Computed values

With r2SCAN, we obtain for Zr4ON (C2/c) a L* value of 78, an a* value of 0.00, a b* of 2 and a C*ab of 2.
With r2SCAN, we obtain for Sn3Pd5Ba (Cmcm) a L* value of 80, an a* value of 0.00, a b* of 6 and a C*ab of 6.
With r2SCAN, we obtain for Ga2Cu9Sc3 (Immm) a L* value of 82, an a* value of 3, a b* of 12 and a C*ab of 13.
Calculations on ZnRuNiMn (P4mm) with r2SCAN yield a L* value of 81, an a* value of -1, a b* of 6 and a C*ab of 6.
Calculations on Pd6Sr2SiP (R-3m) with r2SCAN yield a L* value of 74, an a* value of 0.00, a b* of -1 and a C*ab of 1.
Calculations on Zn2PdSc3 (P-3m1) with r2SCAN yield a L* value of 71, an a* value of 3, a b* of 7 and a C*ab of 8.
Calculations on La3RhPd2InSn2 (Amm2) with r2SCAN yield a L* value of 75, an a* value of 0.00, a b* of 2 and a C*ab of 2.
Calculations on Ca2Ni4SnAs3 (P-4m2) with r2SCAN yield a L* value of 71, an a* value of 3, a b* of 15 and a C*ab of 16.
With r2SCAN, we obtain for Ga12Zn6Au (R-3) a L* value of 92, an a* value of 0.00, a b* of 0.00 and a C*ab of 0.00.
Calculations on Ni2YB2C (I4/mmm) with r2SCAN yield a L* value of 76, an a* value of 4, a b* of -2 and a C*ab of 4.
Calculations on IrBa2N (P4/mmm) with r²SCAN+rVV10 yield a L* value of 73, an a* value of -6, a b* of 3 and a C*ab of 7.
Calculations on La2SbTe (Pmmn) with r²SCAN+rVV10 yield a L* value of 62, an a* value of -2, a b* of -2 and a C*ab of 3.
With r2SCAN, we obtain for Mo2YSi2C (P4/mmm) a L* value of 78, an a* value of -2, a b* of 10 and a C*ab of 10.
With r2SCAN, we obtain for InNb14Ti (P4/mmm) a L* value of 81, an a* value of 5, a b* of 5 and a C*ab of 7.
Calculations on Sn2AuAg5 (Pbam) with r2SCAN yield a L* value of 85, an a* value of 6, a b* of 2 and a C*ab of 6.
With r2SCAN, we obtain for AgCuPd6 (P4/mmm) a L* value of 85, an a* value of 1, a b* of 3 and a C*ab of 3.